With DFT-PBEsol, we obtain for wurtzite Al$_{0.75}$Sc$_{0.25}$N:Si with 6.25% cation-site substitution and 2.08% of cation sites vacant for charge compensation (σ = 0, single SQS configuration, Al$_{32}$Sc$_{12}$Si$_{3}$N$_{48}$) (remark: not checked against measurements) a lattice constant a of 3.218 angstrom and a unit-cell dimension along the c axis of 4.986 angstrom.
Calculations on polar orthorhombic (Pca2_1) HfO$_{2}$, Y on 12.5% of cation sites, Ti on 6.25% of cation sites, compensating O vacancies on 3.12% of O sites (σ = 0, single SQS configuration, Hf$_{26}$Y$_{4}$Ti$_{2}$O$_{62}$) with DFT (LDA) (remark: not checked against measurements; the polar phase is strongly distorted) yield a lattice constant a of 5.148 angstrom, a cell parameter b of 5.026 angstrom and a unit-cell dimension along the c axis of 5.033 angstrom.
With DFT-HSE06, we obtain for polar orthorhombic (Pca2_1) ZrO$_{2}$, Al on 3.12% of cation sites, Sc on 3.12% of cation sites, compensating O vacancies on 1.56% of O sites (σ = 0, single SQS configuration, Zr$_{30}$AlScO$_{63}$) (remark: not checked against measurements) a lattice constant a of 5.255 angstrom, a cell parameter b of 5.047 angstrom and a unit-cell dimension along the c axis of 5.079 angstrom.
Calculations on the noncentrosymmetric orthorhombic Pca2₁ polymorph of HfO$_{2}$ ((101) epitaxial film, in-plane biaxial strain -2%) with r²SCAN+rVV10 (remark: not checked against measurements) yield a lattice constant a of 5.229 angstrom, a cell parameter b of 4.918 angstrom and a unit-cell dimension along the c axis of 5.036 angstrom.